Within WC, the (0001) face of Co2GaGe2 [P-3m1] (14.1 Å thin film) is found to have a work function φ of 4.74 eV.

Within LDA, neutral v_C (next to 4 Hf and 2 Zr) in C3Hf2Zr2 [P-1] (relative to the pure elements, supercell of 28 atoms) (remark: doubtful: it includes the strain energy of another functional's geometry) is found to have a defect formation energy of 2.11 eV.

The (11-20) face of CoF6MgSn [P312] (10.6 Å thin film) was studied in r²SCAN (remark: doubtful: two programs disagree under PBEsol), where its computed bandgap energy equals 1.88 eV.

Within HSE06, a two-dimensional crystal of ordered GeS0.5Te0.5 [Pmc2_1] (2 ML) (remark: doubtful) is found to have an electron affinity (EA) of 3.30 eV.